Simulation summary

## baddeleyite-type hafnium(IV) oxide, N_O–Li_i center, energetically preferred configuration in each charge state
DD-r²SCAN results
remark: the pair may not be bound; its two charges lie on unlike sites or axes; not checked against measurements
(+2/0) level relative to the valence band maximum: 1.82 eV
dε(+2/0)/dP, referenced to the VBM: -2 meV/GPa
shift per unit pressure of the (+2/0) trap depth measured from the conduction band edge, E_C − E_T: 10 meV/GPa